DFT results

Task: estimate the rMS-RPBEl result for antiperovskite Sc3CSn.
Answer: volume 18.9 Å³ per atom

Q: What does GGA-PBEsol give for Y2PdSn (Amm2)?
A: The volume is 24.3 Å³ per atom.

Q: What does r²SCAN give for LaAg2Al (Fm-3m)?
A: The volume is 22.1 Å³ per atom.

Q: What does r2SCAN+rVV10 give for BaMn2Bi2 (I4/mmm) (at 1 GPa)?
A: The volume is 28.6 Å³ per atom.

Task: estimate the PET-MAD-S 1.6+D3(BJ) (machine-learned potential) result for SrCaNBr (R-3m).
Answer: volume 22.0 Å³ per atom

Task: estimate the GGA-PBEsol result for Nb6TeSe (Pm-3).
Answer: volume 17.2 Å³ per atom

Task: estimate the GGA-PBEsol result for sodium hydrogen selenide (Ama2).
Answer: volume 24.8 Å³ per atom

Q: What does r²SCAN give for keutschite (AgCu2AsS4)?
A: The volume is 19.4 Å³ per atom.

Task: estimate the BEEF-vdW result for NaBrF2 (P63/mmc).
Answer: volume 19.5 Å³ per atom

Task: estimate the HSE result for Mo3Rh5 (Amm2).
Answer: volume 14.0 Å³ per atom

Task: estimate the GGA-PBEsol result for SnCd3S2Se2 (R3m).
Answer: volume 21.9 Å³ per atom

Task: estimate the rVV10 result for Ta2CSe2 (R-3m).
Answer: volume 17.9 Å³ per atom